Computed values

DFT (r2SCAN) run on monoclinic Bi₄I₄SSe₃ (Pm) finished: theoretical density = 6.458 g/cm³, mean distance to the closest neighbouring atom = 2.865 angstrom, lattice parameter a = 8.929 angstrom, b lattice parameter = 4.243 angstrom, c lattice constant = 10.95 angstrom, β angle of the conventional unit cell = 90.42 deg
DFT (PBE) run on tetragonal Al₄AsBiSb₂ (I4̄2m) finished: theoretical density = 4.533 g/cm³, mean distance to the closest neighbouring atom = 2.598 angstrom, lattice parameter a = 6.151 angstrom, c lattice constant = 24.61 angstrom, avg. distance from Sb to its 4 NNs = 2.697 angstrom, avg. distance from As to its 4 NNs = 2.532 angstrom
DFT-LDA run on Pd12In3Pb (Im-3m) finished: theoretical density = 12.27 g/cm³, mean distance to the closest neighbouring atom = 2.780 angstrom, lattice parameter a = 7.910 angstrom, avg. distance from In to its 12 NNs = 2.790 angstrom, avg. distance from Pb to its 12 NNs = 2.816 angstrom
DFT (PBEsol) run on CaSc2Te2Se2 (P2/m) finished: theoretical density = 4.686 g/cm³, mean distance to the closest neighbouring atom = 2.748 angstrom, lattice parameter a = 6.777 angstrom, b lattice parameter = 4.042 angstrom, c lattice constant = 7.171 angstrom, β angle of the conventional unit cell = 101.6 deg
DFT (PBEsol) run on orthorhombic AuNa₄Pb₄Pd₃ (C222) finished: theoretical density = 8.890 g/cm³, mean distance to the closest neighbouring atom = 2.879 angstrom, lattice parameter a = 9.221 angstrom, b lattice parameter = 10.33 angstrom, c lattice constant = 5.637 angstrom, avg. distance from Au to its 10 NNs = 2.945 angstrom
DFT (PBEsol) run on orthorhombic CdO₄SnZn (Imma) finished: theoretical density = 6.774 g/cm³, mean distance to the closest neighbouring atom = 2.033 angstrom, lattice parameter a = 6.247 angstrom, b lattice parameter = 6.386 angstrom, c lattice constant = 8.861 angstrom, avg. distance from Cd to its 6 NNs = 2.258 angstrom
DFT (PBEsol) run on orthorhombic Al₃Pd₂Pt₂Zn (Fmm2) finished: theoretical density = 11.01 g/cm³, mean distance to the closest neighbouring atom = 2.617 angstrom, lattice parameter a = 6.006 angstrom, b lattice parameter = 6.122 angstrom, c lattice constant = 12.29 angstrom, avg. distance from Zn to its 12 NNs = 2.776 angstrom
DFT (PBE) run on cubic Mg₃Se₄Sn (Pm3̄m) finished: theoretical density = 4.593 g/cm³, mean distance to the closest neighbouring atom = 2.841 angstrom, lattice parameter a = 5.682 angstrom, avg. distance from Sn to its 6 NNs = 2.841 angstrom, avg. distance from Mg to its 6 NNs = 2.841 angstrom
DFT (PBEsol) run on orthorhombic As₃GaIn₄P₂ (Imm2) finished: theoretical density = 5.237 g/cm³, mean distance to the closest neighbouring atom = 2.504 angstrom, lattice parameter a = 4.185 angstrom, b lattice parameter = 20.91 angstrom, c lattice constant = 5.911 angstrom, avg. distance from Ga to its 4 NNs = 2.433 angstrom
DFT (PBE) run on rhombohedral Al₂GaInO₆ (R3) finished: theoretical density = 5.549 g/cm³, mean distance to the closest neighbouring atom = 1.926 angstrom, lattice parameter a = 5.069 angstrom, c lattice constant = 13.49 angstrom, avg. distance from Ga to its 6 NNs = 2.038 angstrom, avg. distance from Al to its 6 NNs = 1.955 angstrom
DFT (r2SCAN) run on monoclinic Hf₃NiSi₄ (Pm) finished: theoretical density = 9.086 g/cm³, mean distance to the closest neighbouring atom = 2.465 angstrom, lattice parameter a = 5.071 angstrom, b lattice parameter = 3.733 angstrom, c lattice constant = 6.926 angstrom, avg. distance from Hf to its 8 NNs = 2.770 angstrom
DFT (PBEsol) run on monoclinic Al₄As₂PSb (Cm) finished: theoretical density = 3.602 g/cm³, mean distance to the closest neighbouring atom = 2.437 angstrom, lattice parameter a = 13.46 angstrom, b lattice parameter = 4.062 angstrom, c lattice constant = 7.030 angstrom, β angle of the conventional unit cell = 100.0 deg
DFT (PBEsol) run on trigonal AuCuInSn (P3m1) finished: theoretical density = 10.26 g/cm³, mean distance to the closest neighbouring atom = 2.667 angstrom, avg. distance from Sn to its 6 NNs = 2.755 angstrom, avg. distance from In to its 6 NNs = 2.753 angstrom
DFT (r2SCAN) run on HfTiMoN3 (Pm) finished: theoretical density = 9.580 g/cm³, mean distance to the closest neighbouring atom = 2.109 angstrom, lattice parameter a = 5.429 angstrom, b lattice parameter = 3.059 angstrom, c lattice constant = 7.605 angstrom, β angle of the conventional unit cell = 90.97 deg
DFT (PBE) run on Na6BiSbO8 (P2) finished: theoretical density = 4.686 g/cm³, mean distance to the closest neighbouring atom = 2.165 angstrom, lattice parameter a = 5.641 angstrom, b lattice parameter = 6.737 angstrom, c lattice constant = 5.913 angstrom, β angle of the conventional unit cell = 109.8 deg
DFT (PBEsol) run on tetragonal AlCoInNi (I4/mmm) finished: theoretical density = 8.128 g/cm³, mean distance to the closest neighbouring atom = 2.574 angstrom, lattice parameter a = 4.239 angstrom, c lattice constant = 11.80 angstrom, avg. distance from In to its 8 NNs = 2.582 angstrom, avg. distance from Al to its 8 NNs = 2.582 angstrom